DFT results

magnesium zirconium antimonide (MgZrSb) [Pnma, #62] was studied in r2SCAN meta-GGA, where its average volume per atom equals 23.7 A^3/atom.
Ru₂SiO₄ [Fd-3m, #227] was studied in r²SCANh, of the electrons alone, at long wavelengths, where its optical anisotropy Δn equals 0.000 and its RI equals 2.382.
scandium tantalum niobium oxide (Sc₄TaNb₃O₁₆) [Pmm2, #25] was studied in GGA-PBEsol, where its average volume per atom equals 11.8 A^3/atom.
Within PBEsol+U, of the electrons alone, at long wavelengths, perovskite holmium chromite is found to have an optical anisotropy Δn of 0.051 and a RI of 2.334.
Within HSE06 with spin-orbit coupling, the Li-Ti-Pt-Ga compound LiTiPtGa [F-43m, #216] is found to have an energy gap Eg from the HSE06 hybrid functional with spin–orbit interaction of 1.75 eV, a HSE06 spin-splitting energy ΔE at the VBM of 41 meV, a linear spin-splitting coefficient at the valence band maximum (HSE06) of 0.17 eV Å, a Rashba contribution to the spin texture at the valence band edge (HSE06) of 0.00 %, a conduction-band-edge spin splitting calculated with HSE06 of 122 meV and a HSE06 VBM valley splitting of 0.000 meV.
Na₄Ba₃SrTi₄Ta₄O₂₄ [Cm, #8] was studied in r²SCAN+rVV10, where its magnetic moment equals 0.00 Bohr magnetons per atom.
chalcopyrite beryllium silicon nitride [I-42d, #122] (temperature: 300, bands: hse06, carriers: holes, doping: 19) was studied in r²SCAN's bands fitted to HSE06's (with spin-orbit coupling), where its HSE06 band gap of the underlying bands, including spin–orbit coupling equals 4.86 eV.
Within r2SCAN meta-GGA, Zr₂Se₂S [Fddd, #70] is found to have an average volume per atom of 22.2 A^3/atom.
Cu₂HgSiS₄ [I-42m, #121] (temperature: 600, bands: hse06, doping: 21) was studied in Boltzmann transport at a constant relaxation time (r²SCAN's bands fitted to HSE06's, with spin-orbit coupling), where its p-type PF_max (600 K, τ = 10 fs) equals 73.5 μW/(cm K²), its maximum p-type power factor along the best axis at 600 K (τ = 10 fs) equals 83.2 μW/(cm K²) and its p-type PF_best/PF_worst at 600 K and the optimal doping for the best axis equals 1.5.
Ti2MoZn [Fm-3m] was studied in r2SCAN meta-GGA, where its magnetic moment equals 0.00 Bohr magnetons per atom.
Within linear response in r²SCAN, Zr₃NiRuRhIn₃ [P-6, #174] is found to have an electron-phonon coupling strength of 0.86.
Na₆BP(PO₄)₂ [Imm2, #44] was studied in r2SCAN meta-GGA, where its calculated Kane energy at the minimum direct band gap equals 2.01 eV.